Calculated properties

* Cd$_{2}$PbK$_{2}$Te$_{4}$ (space group C2/m): LMBJ (remark: doubtful) electron effective mass 0.45 electron masses
* Sn$_{2}$ZnRu$_{3}$ (space group P4/mmm), external pressure of 9 GPa: DFT (r2SCAN) lattice constant a 3.118 Å, lattice constant c 9.154 Å, density 11.31 g/cm³, mean distance to the nearest neighbour 2.663 Å, mean distance from the Sn site to its 8 nearest neighbours 2.708 Å
* SrN$_{6}$ (space group P2$_{1}$/m), uniaxially strained by +1% along [100]: DFT (r2SCAN) volume 14.3 Å³ per atom
* Nb4VC3 (space group P63/mmc): MACE-MPA-0 (machine-learned potential) lowest optical phonon at the zone centre (negative if imaginary) 28.28 cm⁻¹
* Hg$_{2}$Sn$_{4}$S$_{3}$Te$_{3}$ (space group Pm), external pressure of 2 GPa: hybrid DFT (HSE06) computed smallest direct gap 1.013 eV
* NdNiAl2 (space group Cmcm), +1% uniaxial strain along [001]: DFT (PBEsol) uniaxial stress, positive in tension 0.921 GPa
* Mn$_{3}$Ta$_{5}$ (space group P4/mmm), uniaxially strained by +2.25% along [001]: MACE-MPA-0 (machine-learned potential) volume 15.5 Å³ per atom
* AlNbTiC (space group P$\bar{3}$m1): optB88-vdW (remark: doubtful: it includes the strain energy of another functional's geometry) formation energy -0.66 eV per atom
* ZnSeO$_{4}$ (space group I4$_{1}$/a): vdW-DF3-opt2 electron effective mass 0.35 electron masses
* Lu$_{4}$GeAsSe$_{2}$ (space group P2/m): DFT (PBEsol) density of states within about 0.2 eV of the Fermi level 0.212 states/eV per atom
* Pt$_{4}$SmBa (space group F$\bar{4}$3m): DFT (PBEsol) density of states within about 0.2 eV of the Fermi level 3.156 states/eV per atom, spin polarisation near the Fermi level 79.20 %, largest spin moment on one atom 5.450 μB
* Ni$_{3}$Pt$_{4}$Ir (space group I4/mmm): AM05 (remark: doubtful: it includes the strain energy of another functional's geometry) formation energy -0.03 eV per atom